{"compound": "SbGaN2", "space_group": "P-3m1", "method": "SevenNet-l3i5 (machine-learned potential)", "volume [Å³ per atom]": 13.2}